r2SCAN gives YAuAl₂ (space group Cmcm, orthorhombic) a density of 7.31 g/cm³, an energy relative to competing phases of 16 meV atom⁻¹, an atomisation energy per atom of 4.41 eV per atom and a N(EF) of 0.26 per eV per atom.